Computed values

Mg3SnSe4 (space group P4/mmm) was studied in PET-OMat-S (machine-learned potential), where its lowest zone-center optical phonon frequency (negative if imaginary) equals 48.71 cm⁻¹.
Within HSEsol, MgTi2O4 (space group Fd-3m) (remark: without LO-TO splitting) is found to have a highest-frequency Γ mode without LO–TO splitting of 656 cm⁻¹.